Within G0W0@ωB97X-D3(BJ)//ωB97X-D3(BJ), gaseous Cu(acac)(C2Me2) (name: (acetylacetonato)(2-butyne)copper) (remark: not checked against measurements) is found to have a binding energy of occupied level 19, counted from the highest, with levels of like energy grouped of 15.3 eV, a binding energy of occupied level 20, counted from the highest, with levels of like energy grouped of 15.7 eV, a binding energy of occupied level 21, counted from the highest, with levels of like energy grouped of 15.9 eV, a binding energy of occupied level 22, counted from the highest, with levels of like energy grouped of 16.5 eV, a binding energy of occupied level 23, counted from the highest, with levels of like energy grouped of 17.1 eV and a binding energy of occupied level 24, counted from the highest, with levels of like energy grouped of 18.8 eV.

Within G0W0@ωB97X-D3(BJ)//ωB97X-D3(BJ), gaseous P(OEt)2 (name: diethoxophosphorus) (remark: not checked against measurements) is found to have a binding energy of occupied level 19, counted from the highest, with levels of like energy grouped of 21.0 eV, a binding energy of occupied level 20, counted from the highest, with levels of like energy grouped of 24.6 eV, a binding energy of occupied level 21, counted from the highest, with levels of like energy grouped of 31.1 eV and a binding energy of occupied level 22, counted from the highest, with levels of like energy grouped of 32.1 eV.

gaseous Ta(NtBu)(NEtMe)2 (name: (tert-butylimido)bis(ethylmethylamido)tantalum) was studied in G0W0@ωB97X-D3(BJ)//ωB97X-D3(BJ) (remark: not checked against measurements), where its binding energy of occupied level 19, counted from the highest, with levels of like energy grouped equals 15.7 eV, its binding energy of occupied level 20, counted from the highest, with levels of like energy grouped equals 15.9 eV, its binding energy of occupied level 21, counted from the highest, with levels of like energy grouped equals 16.3 eV, its binding energy of occupied level 22, counted from the highest, with levels of like energy grouped equals 17.1 eV, its binding energy of occupied level 23, counted from the highest, with levels of like energy grouped equals 19.3 eV and its binding energy of occupied level 24, counted from the highest, with levels of like energy grouped equals 21.5 eV.

Within G0W0@ωB97X-D3(BJ)//ωB97X-D3(BJ), gaseous V(CF3)Cl3 (name: trichloro(trifluoromethyl)vanadium) (remark: not checked against measurements) is found to have a binding energy of occupied level 19, counted from the highest, with levels of like energy grouped of 23.4 eV, a binding energy of occupied level 20, counted from the highest, with levels of like energy grouped of 25.4 eV, a binding energy of occupied level 21, counted from the highest, with levels of like energy grouped of 25.8 eV, a binding energy of occupied level 22, counted from the highest, with levels of like energy grouped of 38.2 eV and a binding energy of occupied level 23, counted from the highest, with levels of like energy grouped of 40.6 eV.